Q: What does LAK on r2SCAN geometries give for an O atom (bonded to 2 Ga and 1 Zn; 3.61 Å from the defect) at an O vacancy (charge 0; the missing O was bonded to 3 Ga; nearest metals Ga at 1.5 Å, Ga at 1.7 Å, Ga at 2.4 Å, Ga at 3.1 Å and Ga at 3.4 Å) in amorphous Ga-Zn oxide (Ga:Zn = 5:1) (remark: such values missed their lab check; a learned potential made the glass)?
A: The NQCC C_Q for ¹⁷O is 5.06 MHz.

Q: What does r2SCAN with semicore states give for an O atom (bonded to 3 In at 2.00 to 2.15 Å) in amorphous In-Ga-Zn-O (In:Ga:Zn = 4:1:1) (quenched, defect-free, sample ID 7) (remark: such values missed their lab check; a learned potential made the glass)?
A: The NQCC C_Q for ¹⁷O is 3.91 MHz.